At the the RPA on a reaction (on r²SCAN's orbitals) level, SrPtZn4 in P-6m2 shows a ΔE_rxn (RPA) for loss of Zn(s) of 0.11 eV per Zn atom.
According to the RPA on a reaction (on r²SCAN's orbitals, with some energies from r²SCAN), AuInO₄Zn₂ in P6̄m2 (remark: with the correction of another form of a product) has a ΔE_rxn (RPA) for loss of Zn(s) of 3.26 eV per Zn atom.